Computed values

Within r2SCAN+rVV10, t-phase Hf₀.₅Zr₀.₅O₂ (space group P42/nmc) with 37.5 cation% Ti (fully relaxed, single Ti₁₂Hf₁₀Zr₁₀O₆₄ SQS) (remark: not checked against measurements; the tetragonal cell is distorted, and is tetragonal only on average) is found to have a ⟨ε∞⟩ of 5.45.

Within PBEsol, tetragonal (P42/nmc) Hf₀.₅Zr₀.₅O₂:Y with Y at a cation-site fraction of 6.25% and compensating V_O at an O-site fraction of 1.56% (in-plane lattice fixed to the polar phase's (111) plane at 0% biaxial strain, most stable orientation of this phase, one Hf₁₅Zr₁₅Y₂O₆₃ special quasirandom structure) (remark: not checked against measurements) is found to have a ⟨ε∞⟩ of 5.30.